Q: What does HSE06 hybrid DFT give for orthorhombic GaLaOSe2 [Aem2, no. 39]?
A: The ΔHf is -1.95 eV/atom.

Task: estimate the GGA-PBEsol result for orthorhombic SnMn2Se4 [Cmmm, no. 65].
Answer: ΔHf -0.32 eV/atom